compound	method	remark	result
one tin atom on an unsupported, defect-free monolayer of 1T-SnS2	HSE06+rVV10 on r2SCAN+rVV10 geometries	the same calculation in r2SCAN+rVV10 missed its lab check; may not be converged; the highest hop lies on one face, not in the crossing	energy at the penetration transition state, referenced to the free atom -0.46 eV
lone Ti atom on a free-standing graphene membrane with a divacancy, 4 of its perimeter carbon atoms being replaced by O	r2SCAN+rVV10	this method missed its lab check	energy at the penetration transition state, referenced to the free atom -1.95 eV; ΔETS for passing through the sheet (ref. bulk Ti) 2.93 eV; energy at the top of the pass-through path measured from the adatom state on the pristine monolayer -0.45 eV
one Ti atom on a perfect InSe monolayer without a substrate	r2SCAN+rVV10	this method missed its lab check; the highest hop lies on one face, not in the crossing	energy at the penetration transition state, referenced to the free atom -1.54 eV; ΔETS for passing through the sheet (ref. bulk Ti) 3.34 eV
one H atom on free-standing monolayer h-BN with a divacancy	HSE06-D3(BJ) on r2SCAN+rVV10 geometries	r2SCAN+rVV10 missed the one such barrier measured; partly strain, at r2SCAN+rVV10's lattice constant	ETS for permeation (relative to the free atom) -5.10 eV; energy relative to ½ H2 (at the transition state for passing through) -2.84 eV; energy relative to an adatom on the pristine sheet (at the transition state for passing through) -5.07 eV
Pt adatom on a free-standing GaSe monolayer containing a single top-layer Se vacancy	RPBE on r2SCAN+rVV10 geometries	the same calculation in r2SCAN+rVV10 missed its lab check; the path crosses beside the opening	energy at the penetration transition state, referenced to the free atom -2.70 eV
one Ru atom on free-standing monolayer h-BN with a 21.8° tilt boundary of pentagons and heptagons, with N-N bonds	HSE06+rVV10 on r2SCAN+rVV10 geometries	the same calculation in r2SCAN+rVV10 missed its lab check; the highest hop lies on one face, not in the crossing	energy at the penetration transition state, referenced to the free atom 0.61 eV; energy at the top of the pass-through path measured from the adatom state on the pristine monolayer 1.41 eV
single Hf atom on S-deficient freestanding monolayer 1T-ZrS2, one S atom removed from the top surface	HSE06+rVV10 on r2SCAN+rVV10 geometries	the same calculation in r2SCAN+rVV10 missed its lab check; may not be converged	energy at the penetration transition state, referenced to the free atom -3.80 eV; energy at the top of the pass-through path measured from the adatom state on the pristine monolayer 1.59 eV
one S atom on free-standing graphene with a single C vacancy	RPBE-D3(0) on r2SCAN+rVV10 geometries	r2SCAN+rVV10 missed the one such barrier measured; partly strain, at r2SCAN+rVV10's lattice constant	ETS for permeation (relative to the free atom) -3.91 eV